Relaxed structures from a DFT study of interstitial O near the interface of amorphous HfO2 on amorphous InGa3Zn2O8

They can include metastable forms and reference structures, such as a clean host or a free molecule. Learned potentials proposed many of the starting structures, and made any amorphous part.

A periodic cell (Ga60Hf80In20O321Zn40), relaxed in HSE06:
521
Lattice="11 11 0 -11 11 0 0 0 25.96" pbc="T T T"
O -4.739 8.394 0.023
O 6.267 8.4 0.006
Ga 0.877 4.833 0.17
Ga 0.853 15.853 0.181
O 0.626 1.322 0.377
O 0.623 12.356 0.397
Ga -9.203 9.357 0.552
Ga 1.803 9.381 0.567
O -6.688 10.984 0.657
O 4.296 11.043 0.651
O 4.498 16.75 0.735
O 4.704 4.807 0.815
O 0.495 8.099 0.837
O 0.523 19.046 0.798
O -0.705 5.84 0.922
O -7.565 8.456 0.913
O 3.453 8.535 0.915
O 4.468 6.2 0.999
Zn -6.188 12.899 0.987
Zn 4.753 12.931 0.997
O -0.749 16.842 0.964
In -1.244 2.434 1.096
In -1.273 13.421 1.1
O -3.255 9.916 1.318
O 7.678 9.993 1.298
O 1.852 5.506 1.665
O -3.809 5.858 1.709
Zn -3.696 11.792 1.704
Zn 7.271 11.883 1.678
O 1.813 16.505 1.668
Zn 7.05 7.93 1.764
Zn -3.917 7.957 1.789
In -1.193 9.788 1.834
In 9.754 9.831 1.823
O -3.839 16.819 1.775
O -9.98 10.364 1.936
O 1.018 10.389 1.953
Ga -6.511 9.757 2.083
Ga 4.478 9.808 2.078
Ga -9.582 12.29 2.122
Ga 1.395 12.304 2.141
O 6.22 13.644 2.138
Zn 5.694 15.6 2.077
Ga 0.515 6.759 2.234
O -7.83 13.028 2.167
O 3.142 13.041 2.197
O -4.702 13.482 2.211
Ga 0.502 17.773 2.252
O -1.989 18.815 2.323
O 0.581 3.006 2.359
O -1.956 7.758 2.371
O 0.583 14.028 2.409
O -2.09 3.731 2.54
Ga -2.093 5.617 2.541
O -1.651 11.851 2.497
O 9.328 11.863 2.478
Zn -5.142 15.41 2.469
Ga -2.107 16.606 2.536
In 3.454 17.765 2.451
O -2.079 14.718 2.574
Zn 2.678 3.868 2.656
In 3.426 6.844 2.737
Zn 2.598 14.853 2.707
O -5.79 8.058 2.868
O 5.215 8.148 2.953
O -5.234 10.98 2.992
O 5.76 11.081 2.984
O 1.705 18.846 3.141
O 1.655 7.888 3.162
O 4.21 15.911 3.374
O 4.227 4.901 3.49
O -0.381 5.769 3.531
O -7.682 10.165 3.451
O 3.315 10.194 3.458
Zn 7.559 13.896 3.616
O -0.415 16.809 3.558
Ga -9.508 9.655 3.723
Ga 1.488 9.693 3.75
Zn -6.944 11.995 3.679
Zn 4.037 12.025 3.711
Zn -3.296 13.727 3.705
Ga 0.164 4.035 3.858
Ga 0.138 15.071 3.89
O -0.703 9.641 3.997
O -0.676 20.652 3.968
O -9.822 11.765 4.074
O 1.171 11.76 4.097
O -2.788 6.035 4.314
O -2.812 17.098 4.3
Ga 6.775 10.715 4.439
In -1.941 7.946 4.505
Ga -4.257 10.622 4.471
In -0.903 11.771 4.521
In 10.098 11.803 4.503
In -1.875 18.957 4.476
O 1.884 4.137 4.565
O 1.871 15.28 4.579
Ga -5.562 7.863 4.712
O -3.897 8.862 4.693
O 7.21 8.971 4.703
Ga 5.615 7.998 4.75
O -2.98 11.967 4.945
O 8.038 12.008 4.946
O 3.468 17.897 4.886
O -0.767 2.963 5.031
O 3.27 6.794 4.968
O -0.787 13.963 5.038
O -4.425 14.637 4.963
O 6.599 14.575 5.091
Ga 3.385 4.973 5.222
Ga 3.441 16.055 5.162
O -7.265 12.93 5.275
O 3.687 12.949 5.303
Ga -3.798 16.227 5.529
Ga -3.776 5.192 5.563
O 1.622 9.336 5.609
O 1.609 20.299 5.581
O -5.098 6.433 5.723
O 5.873 6.479 5.688
O -5.108 11.209 5.986
O 5.884 11.234 5.965
In 1.912 12.227 6.039
In -9.074 12.28 5.998
Zn -5.887 13.912 6.125
Ga 2.754 19.025 6.123
Ga 2.74 8.03 6.154
Zn 5.069 13.915 6.172
O -6.431 8.689 6.337
O 4.575 8.695 6.294
O -1.261 7.895 6.462
O -1.246 18.892 6.45
O -0.194 0.332 6.559
O -0.197 11.321 6.57
Zn 0.018 9.315 6.704
Zn 0.021 20.33 6.694
Ga -0.543 3.405 6.794
Ga -3.552 12.066 6.786
Ga 7.451 12.106 6.765
Ga -0.552 14.386 6.807
O 4.065 15.533 6.835
O 4.098 4.499 6.864
Ga -6.266 10.372 7.11
Ga 4.748 10.377 7.093
O -3.075 16.189 7.246
O 1.066 2.649 7.31
O -0.448 5.147 7.299
O -3.046 5.184 7.28
O 1.05 13.628 7.319
O -0.476 16.129 7.307
Zn -5.343 7.232 7.418
Zn 5.636 7.208 7.417
O -7.973 11.014 7.38
O 3.039 10.993 7.405
O -4.662 13.33 7.542
O -1.901 2.337 7.579
Ga -1.871 6.608 7.624
O -1.907 13.314 7.582
O 6.323 13.323 7.573
Ga -1.883 17.611 7.607
O 2.046 18.423 7.706
O 2.035 7.464 7.752
O -2.68 10.743 7.792
O 8.306 10.768 7.786
O -3.596 7.643 8.229
O 7.396 7.645 8.208
Ga -1.079 11.638 8.213
Ga 9.911 11.654 8.194
Zn 0.925 5.91 8.297
Zn 0.919 16.898 8.272
O -5.215 10.406 8.601
O 5.778 10.383 8.593
In -3.307 3.607 8.683
O 0.408 9.818 8.68
In -3.305 14.61 8.666
O 0.415 20.808 8.664
Ga 4.213 4.654 8.787
Ga 7.447 9.41 8.841
Ga 4.207 15.67 8.768
O -6.456 6.658 8.893
O 4.544 6.652 8.896
Ga -3.555 9.406 8.857
Ga -8.796 10.346 8.893
Ga 2.21 10.331 8.917
Zn 1.776 2.649 9.026
Zn 1.782 13.658 9.024
O -0.801 6.897 9.221
Zn -5.53 12.542 9.171
Zn 5.475 12.537 9.179
O -7.223 13.864 9.171
O 3.773 13.876 9.154
O -0.805 17.897 9.202
Ga 2.849 18.392 9.441
Ga 2.854 7.388 9.474
O 2.376 5.462 9.607
O -7.541 9.181 9.572
O 3.46 9.173 9.611
O -4.98 15.634 9.565
O 6.012 15.637 9.557
O 2.369 16.462 9.592
Ga -0.276 8.692 10.025
O -9.042 11.779 9.973
O 1.958 11.778 9.978
O -1.095 11.992 10.04
O 9.905 11.989 10.028
Ga -0.274 19.69 10.007
O -2.054 9.319 10.129
O 8.948 9.316 10.114
O -3.821 13.055 10.073
O 7.18 13.057 10.095
In -4.68 6.637 10.194
In 6.322 6.641 10.195
O -2.135 15.162 10.429
O -2.136 4.162 10.451
O -4.578 8.83 10.476
O 6.43 8.83 10.473
O 1.336 7.827 10.616
O 1.341 18.829 10.596
Ga -1.446 5.868 10.687
Ga -6.136 9.886 10.674
Ga 4.875 9.885 10.683
Ga -1.443 16.867 10.668
O 1.113 3.151 10.757
O -6.161 11.704 10.772
O 4.834 11.704 10.767
O 1.118 14.149 10.757
Ga -2.697 11.941 11.008
Ga 8.314 11.94 11.013
Zn -10.515 11.448 11.13
Zn 0.487 11.449 11.139
O -2.857 6.858 11.17
In -7.675 12.991 11.21
In 3.322 12.995 11.206
O -2.853 17.855 11.16
Ga 1.838 4.799 11.412
Ga 1.843 15.806 11.398
Zn -3.757 14.482 11.549
Zn 7.248 14.476 11.571
O 3.53 4.015 11.699
O -0.026 5.329 11.7
Ga -3.052 8.809 11.676
Ga 7.957 8.809 11.669
O 3.532 15.017 11.693
O -0.026 16.326 11.684
O 0.092 20.6 11.845
O -5.905 6.665 11.875
O 5.086 6.674 11.869
O 0.092 9.601 11.855
In -0.714 3.148 12.042
In -0.715 14.145 12.029
O -3.311 10.691 12.2
O 7.705 10.685 12.203
O -6.478 9.367 12.384
O 4.549 9.386 12.4
Ga 4.722 5.058 12.529
Ga 1.137 8.034 12.502
O -2.633 13.108 12.488
O 8.372 13.101 12.502
Ga 4.726 16.051 12.533
Ga 1.138 19.035 12.487
O -0.003 1.291 12.816
O 2.11 6.319 12.83
O -0.003 12.294 12.823
O 2.11 17.32 12.814
O -8.179 11.947 12.923
O 2.824 11.954 12.926
O -4.781 15.109 12.965
O 6.223 15.108 12.982
Zn -5.303 8.056 13.191
Zn 5.705 8.056 13.195
O 1.277 3.719 13.338
O 1.281 14.724 13.334
O -0.402 7.409 13.419
O -3.398 8.248 13.363
O 7.61 8.24 13.355
O -0.403 18.409 13.401
Zn -0.605 10.417 13.47
Zn 10.393 10.416 13.463
Zn -7.545 10.218 13.625
Zn 3.461 10.224 13.63
O -1.289 4.201 13.818
O -1.288 15.199 13.802
Hf 0.256 5.521 13.88
Hf 0.254 16.524 13.863
Hf 1.571 1.938 14.103
O 2.117 8.617 14.056
Hf -3.58 11.794 14.084
Hf 7.425 11.797 14.093
Hf 1.571 12.949 14.1
O 2.11 19.614 14.052
O 4.305 5.242 14.374
O 4.3 16.238 14.376
Zn -2.073 7.474 14.531
Zn -2.078 18.458 14.527
Hf 3.184 6.923 14.714
O -2.068 10.679 14.724
O 8.936 10.679 14.728
O -5.26 13.015 14.707
O 5.739 13.022 14.718
Hf 3.181 17.922 14.706
O -6.076 7.932 14.968
O 4.925 7.937 14.97
Hf -5.258 15.008 15.036
O -10.457 10.791 15.055
O 0.533 10.783 15.067
Hf 5.739 15.012 15.052
O -4.865 10.605 15.266
O 6.132 10.614 15.275
O -2.519 13.127 15.326
O 8.483 13.126 15.339
O 1.665 5.679 15.373
O 1.66 16.68 15.358
O -7.697 10.574 15.523
O 3.306 10.579 15.528
O -7.959 13.438 15.491
O 3.034 13.443 15.501
O -3.671 5.046 15.607
O -0.917 5.941 15.625
O -3.669 16.048 15.578
O -0.923 16.944 15.605
O 0.415 2.189 15.759
Hf -1.859 4.083 15.816
O 0.409 13.185 15.757
Hf -1.863 15.082 15.798
Hf -9.425 9.448 16.148
Hf -1.055 11.842 16.105
Hf 9.955 11.843 16.108
Hf -6.388 11.972 16.108
Hf 4.602 11.986 16.113
O -3.032 7.893 16.157
Hf 1.579 9.451 16.157
O -3.048 18.887 16.154
Hf -4.83 8.845 16.432
Hf 6.165 8.855 16.434
O 2.712 7.676 16.602
O 2.708 18.669 16.595
O 0.002 8.104 16.723
O -0.002 19.101 16.703
O -5.578 14.943 17.024
O 5.408 14.934 17.038
O -0.045 15.114 17.049
Hf 1.841 2.984 17.148
O -0.038 4.105 17.064
Hf 0.682 6.193 17.091
Hf 0.678 17.194 17.072
Hf 1.824 13.981 17.152
O 5.481 7.174 17.547
O -0.908 10.381 17.508
O 10.114 10.37 17.492
O -5.509 7.167 17.552
O -5.043 12.186 17.604
O 5.932 12.189 17.621
O -2.552 4.255 17.727
O -2.556 15.277 17.706
Hf -1.866 19.485 17.737
Hf -4.149 5.598 17.818
Hf -1.863 8.482 17.755
Hf -4.15 16.617 17.799
O -1.468 1.812 17.888
O -6.06 9.692 17.916
O -3.517 9.669 17.911
O 4.947 9.689 17.939
O 7.49 9.689 17.904
O -8.84 10.069 17.89
O 2.159 10.093 17.89
O -1.474 12.84 17.874
O -7.487 12.859 17.869
O 3.485 12.869 17.889
O 2.181 4.825 18.01
O 2.168 15.823 18.007
Hf -7.316 8.069 18.433
Hf 3.682 8.068 18.44
O 1.074 1.764 18.542
O 1.035 12.766 18.554
O -2.757 6.823 18.684
O -2.765 17.845 18.68
Hf -5.707 13.827 18.783
Hf 5.263 13.823 18.807
Hf -0.935 3.625 18.909
O -0.24 5.741 18.922
Hf -0.949 14.655 18.895
O -0.252 16.766 18.903
O 1.659 7.494 18.993
O 1.657 18.509 18.988
Hf -4.584 10.923 19.213
Hf 6.389 10.92 19.219
Hf -0.921 11.433 19.247
Hf 10.051 11.384 19.256
Hf -8.323 11.486 19.294
Hf 2.651 11.495 19.322
O 6.095 15.727 19.438
O -4.912 15.757 19.419
O -0.874 19.44 19.544
O -0.865 8.398 19.556
O 3.841 6.448 19.677
O 3.831 17.433 19.664
O -4.074 13.089 19.781
O 6.897 13.073 19.802
Hf 1.782 5.601 19.927
Hf 1.772 16.622 19.917
O -6.362 11.918 19.972
O 4.604 11.929 19.99
O -7.74 9.401 20.092
O 3.251 9.411 20.09
O -2.626 10.794 20.11
O 8.34 10.787 20.124
O -10.228 10.777 20.164
O 0.769 10.757 20.16
O 0.745 3.869 20.315
O -2.128 4.498 20.287
O 0.716 14.904 20.318
O -2.147 15.53 20.26
O -1.11 2.048 20.442
O -6.816 14.431 20.385
O 4.173 14.444 20.429
Hf -1.55 17.502 20.446
Hf -1.539 6.483 20.454
Hf 0.958 8.749 20.52
O -1.144 13.089 20.457
Hf 0.965 19.764 20.509
O -4.856 9.739 20.923
O 6.126 9.736 20.942
O -8.617 12.567 21.109
O 2.325 12.616 21.13
Hf 4.75 5.304 21.16
Hf 4.72 16.325 21.189
O 0.414 6.761 21.282
O -2.94 7.675 21.324
Hf -3.387 14.251 21.276
Hf 7.558 14.274 21.272
O 0.4 17.793 21.263
O -2.97 18.665 21.333
Hf 0.578 2.243 21.506
Hf 0.531 13.321 21.554
O 2.669 5.568 21.749
O 2.641 16.602 21.744
Hf -2.896 9.62 21.8
Hf 8.087 9.608 21.81
Hf -6.631 9.042 21.866
Hf 4.355 9.051 21.859
O -0.722 9.452 21.937
Hf -6.765 12.973 21.947
O -0.753 20.468 21.921
O -4.385 4.917 21.987
O -5.721 7.18 22.01
Hf 4.179 13.014 21.99
O -4.366 15.896 21.991
O 5.269 7.164 22.056
O 2.288 8.408 22.137
O 2.265 19.439 22.151
O -1.882 5.718 22.504
O -6.753 10.953 22.521
O 4.199 10.976 22.513
O -4.744 13.099 22.462
O 6.189 13.163 22.503
O -1.874 16.722 22.477
O -6.731 14.912 22.821
O -2.335 2.795 22.902
O -2.291 13.824 22.923
O 4.215 14.982 22.896
Hf -3.772 6.683 22.956
Hf -3.777 17.656 22.969
O 0.462 3.424 23.102
Hf 1.646 6.739 23.079
Hf 1.609 17.767 23.077
O 0.421 0.9 23.213
O 0.41 11.946 23.24
O 0.453 14.494 23.15
O -3.835 8.716 23.46
O 7.194 8.68 23.505
O -2.326 10.745 23.479
O 8.653 10.732 23.49
Hf -0.325 10.144 23.738
Hf -0.364 21.133 23.731
Hf -1.325 4.324 23.825
Hf -1.389 15.393 23.901
O 0.373 8.2 23.971
O -6.742 8.923 24.015
O 4.236 8.971 23.995
O -7.849 12.701 23.99
O 3.143 12.735 24.009
O 0.283 19.191 23.961
O 3.105 6.308 24.442
Hf -3.875 13.123 24.373
Hf 7.082 13.229 24.394
O 3.084 17.364 24.406
O 0.301 5.77 24.481
O -5.223 5.973 24.471
O 0.29 16.795 24.527
O 5.725 5.934 24.555
Hf -7.058 10.868 24.56
Hf 3.908 10.905 24.557
Hf 1.26 2.144 24.652
Hf 4.141 4.372 24.707
O -4.896 11.246 24.669
O 6.07 11.325 24.672
Hf 1.245 13.193 24.674
O -2.563 6.706 24.759
Hf 4.123 15.496 24.776
O -2.552 17.49 24.762
O -2.984 3.98 24.986
O -9.062 10.299 24.965
O 1.912 10.328 24.97
Hf -3.482 9.904 25.138
Hf 7.474 9.955 25.147
O -3.015 14.879 25.054
Hf 4.591 7.517 25.304
O -5.594 13.839 25.281
O 2.298 3.804 25.403
Hf -0.791 7.347 25.373
Hf -6.383 7.464 25.357
O 5.407 14.026 25.398
Hf -0.848 18.348 25.405
O -0.337 3.486 25.513
O -1.375 9.411 25.481
O -0.352 14.505 25.545
O 2.315 14.828 25.472
O -1.424 20.401 25.51
Zn -3.772 5.52 25.798
O -2.767 12.255 25.89
O 8.205 12.344 25.879
Zn -3.87 16.38 25.877
